Simulation summary

compound  space group  case  functional  m_e* [m_0]  lab value
XeC2O4F2  C2/m  at 1.5 GPa  rVV10  2.05  -
CuCd2GaS4  I-42m  -1.5% uniaxial strain along [001], other dimensions held  r2SCAN meta-GGA  0.15  -
87R-SiC  R3m  +1.6% biaxial strain in the (0001) plane  GFN1-xTB (tight binding)  0.63  unstrained SiC (phase not stated): electron mass = 0.6 m_e (mean value)
Cs2K2HgSb2  R-3m, #166  -  DFT (PBEsol)  0.28  -